Calculated properties

Ir3Ge7 in Im-3m, (110) surface, terminated by half a plane of Ge, with IrGe beneath / r2SCAN / WF 4.46 eV
zinc-blende Ge0.5Si0.5, Ru_{Si}, Δμ at the growth limit of lowest defect ΔH_f / r2SCAN with HSE06 band edges (remark: further charges may be stable) / formation energy with the Fermi level at midgap 2.97 eV
Ba2PtO3 in Immm, (001) surface, O-terminated, with Ba beneath, from the bulk band edges / HSE06 / EA 0.92 eV
Ba3GeO5 in I4/mcm, (112) surface, terminated by half a plane of Ba, with O beneath, from the bulk band edges / r2SCAN / ionization potential 2.52 eV
RbLiPbSe2 in C2/m / HSE06 / calculated E_g (monolayer) 2.54 eV
half-Heusler YPdSb in F-43m, (111) surface, ending in half a plane of Y over Sb, from the bulk band edges / r2SCAN / ionization potential 2.07 eV
Cu3TaTe4 in P-43m, I on Te's site, in the growth that favours it most / r2SCAN+rVV10 with HSE06 band edges (remark: further charges may be stable) / formation energy with the Fermi level at midgap 1.45 eV
KLi2BO3 in Pnma, (011) surface, K-terminated, with Li and O beneath / r2SCAN / γ_surf 0.49 J/m^2
SrRh6Sn3Sb in P-6m2, neutral Rh vacancy, site 3k at 0.21 0.79 0.5, Rh-rich / r2SCAN / unrelaxed defect formation energy 0.91 eV / change in net magnetic moment 0.0 Bohr magnetons
chalcopyrite In0.5Al0.5As in I-42d, Mg_{Al}, Δμ at the growth limit of lowest defect ΔH_f / r2SCAN+rVV10 with HSE06 band edges / defect formation energy ΔH_D,q (q = 0, E_F = E_V) 1.20 eV / defect formation energy ΔH_D,q (q = -1, E_F = E_V) 1.24 eV
Ta2GaC MAX phase, (10-11) surface, Ga-terminated, with Ta beneath / r2SCAN / WF 4.13 eV
Mg2Pd4Ga3 in C2/m, (113) surface, Mg2Pd4Ga3-terminated, with Mg2Pd4Ga3 beneath / r2SCAN / isotropic surface stress f (tensile positive) 2.0 N/m